crystal, case, functional, remark, "removal energy (at the easiest site found, with any ligands taken from the surface) [eV]"
initially clean m-HfO₂(1̄11) after O → 2 F exchange at 5.3 O sites per nm², "removal of one surface atom as HfF4(g), A = 1.31 nm² per surface cell", RPBE//r2SCAN+rVV10, not checked against measurements; an upper bound, 2.27
"initially bare AlN(10-10), after replacing 1.1 N per nm² by 3 F each", "removal of one surface atom as AlF3(g), 0.93 nm² cell", HSE06//r2SCAN+rVV10, not checked against measurements; an upper bound, 7.82
"initially bare Si(100), with buckled dimers (p(2×2)), after adsorbing 8.5 F per nm²", "removal of one surface atom as SiF2(g), 1.18 nm² cell", RPBE//r2SCAN+rVV10, "not checked against measurements; a rebuilt layer, which a real surface needn't reach; an upper bound", 1.95
"initially bare Ge(100), with buckled dimers (p(2×2)), after adsorbing 1.6 N per nm²", "removal of one surface atom as Ge(g), 1.28 nm² cell", RPBE//r2SCAN+rVV10, "not checked against measurements; a rebuilt layer, which a real surface needn't reach; an upper bound", 3.78
"initially bare Ru(0001), after adsorbing 5.3 Br per nm²", "removal of one surface atom as RuBr3(g), 0.76 nm² cell", RPBE//r2SCAN+rVV10, not checked against measurements; an upper bound, 7.49
Pt(110) + 6.9 Cl/nm² (adsorbed on the bare surface), "removal of one surface atom as PtCl2(g), A = 0.87 nm² per surface cell", RPBE//r2SCAN+rVV10, not checked against measurements; an upper bound, 1.90
"(0001)-oriented GaN with OH (θ = 0.75) and H₂O (θ = 0.25) on separate top Ga atoms, after Cl-for-OH substitution at an areal density of 8.6 × 10¹⁴ cm⁻²", "removal of one surface atom as GaCl3(g), A = 1.05 nm² per surface cell", RPBE//r2SCAN+rVV10, "not checked against measurements; a rebuilt layer, which a real surface needn't reach; an upper bound; the polar slab has an unscreened field; the starting surface has a lower form", 0.76
"HF/a-Al₂O₃ (coverage 5.4 nm⁻², clean starting surface)", "removal of one surface atom as AlF3(g), A = 1.11 nm² per surface cell", rev-vdW-DF2//r2SCAN+rVV10, "not checked against measurements; a rebuilt layer, which a real surface needn't reach; an upper bound; one patch of a glass that a learned potential made; the slab may be too thin", 4.99
"Si0.5Ge0.5(100)-(2×1), with one Cl on each dimer atom, after adsorbing 0.8 O per nm²", "removal of one surface atom as GeO(g), 1.23 nm² cell", r2SCAN+rVV10, "not checked against measurements; a rebuilt layer, which a real surface needn't reach; an upper bound; one random arrangement of the alloy", 5.56
Cu(111) + 13.7 Cl/nm² (adsorbed on the bare surface), "removal of one surface atom as CuCl(g), A = 0.66 nm² per surface cell", r2SCAN+rVV10, "not checked against measurements; a rebuilt layer, which a real surface needn't reach; an upper bound", 3.09
"fluorinated (0001) face of wurtzite-phase ZnO carrying 5.6 bridging fluorine atoms per square nanometer, after adsorbing 5.5 molecules of HF per square nanometer", "removal of one surface atom as ZnF2(g), A = 1.08 nm² per surface cell", HSE06//r2SCAN+rVV10, "not checked against measurements; a rebuilt layer, which a real surface needn't reach; an upper bound; the polar slab has an unscreened field", 3.85
F-containing a-SiO₂ with 2.8 HF/nm² adsorbed (rearranged structure), "removal of one surface atom as H2O(g), A = 1.45 nm² per surface cell", r2SCAN+rVV10, "not checked against measurements; a rebuilt layer, which a real surface needn't reach; an upper bound; one patch of a glass that a learned potential made", 0.55
"initially bare TiN(100), after adsorbing 22.4 F per nm²", "removal of one surface atom as TiF4(g), 0.71 nm² cell", r2SCAN+rVV10, "not checked against measurements; a rebuilt layer, which a real surface needn't reach; an upper bound; the slab may be too thin", 3.12
"4H-SiC(0001), with one H on each top Si atom, after adsorbing 2.0 O per nm²", "removal of one surface atom as CO2(g), A = 0.98 nm² per surface cell", rev-vdW-DF2//r2SCAN+rVV10, "not checked against measurements; a rebuilt layer, which a real surface needn't reach; an upper bound; on the hexagonally stacked one of this polytype's two terraces", 6.73
"(111) surface of cubic bixbyite In₂O₃, initially clean, following adsorption of 3.4 HBr nm⁻²", "removal of one surface atom as H2O(g), A = 1.78 nm² per surface cell", RPBE//r2SCAN+rVV10, not checked against measurements; an upper bound, 0.33
"bare 2×1-reconstructed diamond(100), dimers symmetric, following hydrogen adsorption to 23.7 × 10¹⁴ cm⁻²", "removal of one surface atom as CH4(g), A = 1.01 nm² per surface cell", HSE06//r2SCAN+rVV10, "not checked against measurements; a rebuilt layer, which a real surface needn't reach; an upper bound; r2SCAN+rVV10's magnetism here may be an artefact", 2.92